Simulation summary

We ran r2SCAN+rVV10//rev-vdW-DF2 on the transfer of one chlorine atom from SiH2Cl2* to the surface, leaving SiH2Cl*, on CoSi(100) (Co/Si-terminated, 3.4 preadsorbed CH2CHCH2/nm²) (surface cell area 1.17 nm²) (remark: the same calculation in rev-vdW-DF2 missed its lab check on clean surfaces' barriers; the layer rearranges into a higher form than its reference, and a lower one may exist; the saddle has no imaginary mode on a rigid slab; the slab's lower magnetic state isn't used) and found that its activation energy of the reverse reaction from the separately adsorbed products is 1.04 eV.

When the CO2 adsorbate on the Si termination of HfSi(210) (axis convention b < c < a) is calculated with detailed balance with unit sticking on rev-vdW-DF2 (remark: this method missed its lab check on binding energies), the log10 k_des(200 °C) in s⁻¹ is 2.0, the log10 k_des(300 °C) in s⁻¹ is 4.5 and the log10 k_des(400 °C) in s⁻¹ is 6.2.